Calculated properties

With r2SCAN+rVV10, we obtain for triclinic C10H13NO2S in No. 2 an electron density of states mass of 6.6 m_e, an effective density of conduction states at 300 K of 4.3e+20 per cm³, a distance to the next conduction band of 0.13 eV, a hole mass of 9.4 m_e, a hole density of states mass of 8.9 m_e and an effective density of valence states at 300 K of 6.6e+20 per cm³.

With r²SCAN, we obtain for LiNO3 in R-3c an electron density of states mass of 6.8 m_e, an effective density of conduction states at 300 K of 4.4e+20 per cm³, a distance to the next conduction band of 0.00 eV, a hole mass of 4.2 m_e, a hole density of states mass of 24 m_e and an effective density of valence states at 300 K of 2.9e+21 per cm³.

Calculations on orthorhombic SrAg2GeO4 in No. 23 with r²SCAN yield an electron density of states mass of 0.33 m_e, an effective density of conduction states at 300 K of 4.8e+18 per cm³, a distance to the next conduction band of 3.10 eV, a hole mass of 1.0 m_e, a hole density of states mass of 1.1 m_e and an effective density of valence states at 300 K of 3.1e+19 per cm³.

With r²SCAN, we obtain for rhombohedral Ra2PbThO6 in No. 148 an electron density of states mass of 1.1 m_e, an effective density of conduction states at 300 K of 2.9e+19 per cm³, a distance to the next conduction band of 2.49 eV, a hole mass of 1.0 m_e, a hole density of states mass of 7.0 m_e and an effective density of valence states at 300 K of 4.7e+20 per cm³.

Calculations on monoclinic Mg(NH3)2Cl2 in No. 12 with r2SCAN+rVV10 yield an electron density of states mass of 0.42 m_e, an effective density of conduction states at 300 K of 6.7e+18 per cm³, a distance to the next conduction band of 1.60 eV, a hole mass of 1.4 m_e, a hole density of states mass of 1.6 m_e and an effective density of valence states at 300 K of 5e+19 per cm³.

With r2SCAN+rVV10, we obtain for cubic Rb2LiBiCl6 in No. 225 an electron density of states mass of 2.7 m_e, an effective density of conduction states at 300 K of 1.1e+20 per cm³, a distance to the next conduction band of 0.05 eV, a hole mass of 1.5 m_e, a hole density of states mass of 5.0 m_e and an effective density of valence states at 300 K of 2.8e+20 per cm³.

With r2SCAN+rVV10, we obtain for monoclinic ordered K1.5Na0.5NpSe3 in No. 12 an electron density of states mass of 16 m_e, an effective density of conduction states at 300 K of 1.6e+21 per cm³, a distance to the next conduction band of its spin of 0.08 eV, a hole mass of 8.4 m_e, a hole density of states mass of 4.2 m_e and an effective density of valence states at 300 K of 2.2e+20 per cm³.

With r2SCAN+rVV10, we obtain for tetragonal ErOBr in No. 129 an electron density of states mass of 0.61 m_e, an effective density of conduction states at 300 K of 1.2e+19 per cm³, a distance to the next conduction band of 0.34 eV, a hole mass of 1.6 m_e, a hole density of states mass of 1.7 m_e and an effective density of valence states at 300 K of 5.7e+19 per cm³.

With r2SCAN+U, we obtain for tetragonal ZnFeSi4O10 in No. 130 an electron density of states mass of 0.70 m_e, an effective density of conduction states at 300 K of 1.5e+19 per cm³, a distance to the next conduction band of its spin of 0.04 eV, a hole density of states mass of 29 m_e, an effective density of valence states at 300 K of 4e+21 per cm³ and a distance to the next valence band of its spin of 0.00 eV.

With r2SCAN+rVV10, we obtain for triclinic C9H14Br5Cu2N in No. 2 an electron density of states mass of 8.4 m_e, an effective density of conduction states at 300 K of 6.2e+20 per cm³, a distance to the next conduction band of its spin of 0.25 eV, a hole mass of 6.7 m_e, a hole density of states mass of 12 m_e and an effective density of valence states at 300 K of 1e+21 per cm³.

With r²SCAN, we obtain for monoclinic SrAg2RuF8 in No. 10 an electron density of states mass of 19 m_e, an effective density of conduction states at 300 K of 2.1e+21 per cm³, a distance to the next conduction band of its spin of 0.05 eV, a hole density of states mass of 22 m_e, an effective density of valence states at 300 K of 2.5e+21 per cm³ and a distance to the next valence band of its spin of 0.18 eV.

Calculations on monoclinic BaZnAs2O7 in No. 14 with r²SCAN yield an electron density of states mass of 0.45 m_e, an effective density of conduction states at 300 K of 7.6e+18 per cm³, a distance to the next conduction band of 0.77 eV, a hole mass of 12 m_e, a hole density of states mass of 11 m_e and an effective density of valence states at 300 K of 9.1e+20 per cm³.

Calculations on rhombohedral RaThAs2 in No. 166 with r2SCAN+rVV10 yield an electron density of states mass of 0.80 m_e, an effective density of conduction states at 300 K of 1.8e+19 per cm³, a distance to the next conduction band of 1.93 eV, a hole mass of 0.62 m_e, a hole density of states mass of 1.2 m_e and an effective density of valence states at 300 K of 3.2e+19 per cm³.

Calculations on K2NaPbF6 in P21/c with r²SCAN yield an electron density of states mass of 3.2 m_e, an effective density of conduction states at 300 K of 1.4e+20 per cm³, a hole mass of 8.4 m_e, a hole density of states mass of 7.6 m_e, an effective density of valence states at 300 K of 5.3e+20 per cm³ and a distance to the next valence band of its spin of 2.88 eV.

Calculations on C12H13ClO4 in P-1 with r2SCAN+rVV10 yield an electron density of states mass of 18 m_e, an effective density of conduction states at 300 K of 1.9e+21 per cm³, a distance to the next conduction band of 0.04 eV, a hole mass of 22 m_e, a hole density of states mass of 13 m_e and an effective density of valence states at 300 K of 1.1e+21 per cm³.